Simulation summary

Calculations on RbAuS2 in Cmcm with HSE yield a formation energy of -0.61 eV/atom.
Calculations on intermetallic TaNb₂Co₈Al in R3m (+1% uniaxial strain along [0001]) with SCAN yield a mean density of states in a window of roughly ±0.4 eV centred on EF of 0.914 states/eV per atom, a spin polarization near the Fermi level of -3.60 % and a highest spin magnetic moment among all atomic sites of 1.324 Bohr magnetons.